DFT results

Q: What does r2SCAN give for Ba2Sc2O5 (space group P4/mmm)?
A: The volume is 15.8 Å³ per atom.

Task: estimate the M06 result for tetragonal ordered BeSe₀.₂₅Te₀.₇₅ (space group P4̄m2) (under 2 GPa pressure).
Answer: calculated min. direct gap 3.449 eV

Q: What does PBEsol give for cubic NdNi₄Ag (space group F4̄3m) (remark: doubtful)?
A: The cell length a is 6.917 Å.

Task: estimate the HSE06 result for trigonal GeSiCSn (space group P3m1).
Answer: calculated VBM–CBM gap 0.00 eV

Q: What does PBEsol give for tetragonal PdPtNi₈ (space group P4/m)?
A: The formation enthalpy is -0.01 eV per atom.

Q: What does PET-OMAD-S (machine-learned potential) give for rhombohedral KTlO₂ (space group R3m)?
A: The volume is 15.7 Å³ per atom.

Q: What does PET-OMat-S (machine-learned potential) give for rhombohedral Sc₄Y₃N₇ (space group R3m)?
A: The volume is 12.9 Å³ per atom.

Task: estimate the PBEsol result for monoclinic BaZnGa (space group C2/m).
Answer: ⟨d_NN⟩ 2.865 Å, cell length a 10.91 Å, lattice parameter b 4.877 Å, c 7.372 Å, β angle of the conventional unit cell 131.8 degrees and ⟨d_NN⟩ (Ga site, 4-fold coordination) 2.740 Å

Task: estimate the r2SCAN result for monoclinic ordered Ga₀.₅Al₀.₅P (space group C2/m) (under 2 GPa pressure).
Answer: volume 20.2 Å³ per atom

Q: What does HSE12s give for tetragonal ScTaGa (space group P4/nmm)?
A: The calculated VBM–CBM gap is 0.00 eV.

Task: estimate the PBEsol result for triclinic CsGaGeSeS₃ (space group P1).
Answer: lowest optical phonon frequency at Γ (imaginary shown as negative) 40.64 cm⁻¹, mean clamped-ion dielectric constant 5.872 and directionally averaged long-wavelength refractive index 2.423

Task: estimate the HSE06 result for rhombohedral CoRh₃O₈ (space group R3̄m).
Answer: calculated VBM–CBM gap 0.00 eV

Q: What does HSE06 give for orthorhombic Ba₂CuNiGe₆ (space group Amm2) (under 4 GPa pressure)?
A: The calculated VBM–CBM gap is 0.00 eV.

Q: What does HSE06+D3(BJ) give for monoclinic ordered Hf₀.₅Zr₀.₅S₂ (space group P2/m) (under biaxial strain of -0.8% in the (001) plane)?
A: The calculated min. direct gap is 1.817 eV.

Task: estimate the r2SCAN result for Ag2ZrP2 (space group P-3m1) (remark: without LO-TO splitting).
Answer: highest Γ-point phonon frequency 292 cm⁻¹

Q: What does HISS+SOC give for SrLaAg2Ge2 (space group P-3m1)?
A: The volume is 25.1 Å³ per atom.

Q: What does PET-OMat-S (machine-learned potential) give for orthorhombic ordered Zr₀.₅Ti₀.₅Si (space group Pmc2₁)?
A: The compression modulus is 140 GPa.

Task: estimate the PBEsol result for KZn2AlS4 (space group I-42m).
Answer: mean clamped-ion dielectric constant 5.440, directionally averaged long-wavelength refractive index 2.333 and optical birefringence (extraordinary minus ordinary) -0.164

Q: What does HSE06 give for triclinic CaVBr₅Cl (space group P1)?
A: The magnetic moment per atom is 0.12 μ_B/atom.

Task: estimate the r2SCAN result for tetragonal Pt₅Au (space group P4/mmm) ((001)-plane biaxial strain: +2.4%, cell clamped out of plane).
Answer: D(E) averaged from about 0.2 eV below to about 0.2 eV above E_F 1.452 states/eV per atom, strain energy per atom 26.55 meV/atom and mean in-plane stress σ_∥ (positive = tensile) 10.53 GPa

Task: estimate the PET-OMat-S (machine-learned potential) result for monoclinic AuCuZn₄ (space group C2/m).
Answer: volume 14.7 Å³ per atom

Q: What does PBEsol give for tetragonal AgCd₂AlSe₄ (space group I4̄2m) (remark: doubtful)?
A: The ε_s is 10.7.

Task: estimate the r2SCAN result for LiNbO3-type zinc metagermanate (applied [11̄00]–[112̄0] shear of +5.4%).
Answer: strain energy per atom 10.63 meV/atom and shearing stress (τ) 6.621 GPa

Task: estimate the PBEsol result for Cu2InGaSe2S2 (space group Fmm2) (-0.75% uniaxial strain along [010]).
Answer: lowest optical phonon frequency at Γ (imaginary shown as negative) 58.44 cm⁻¹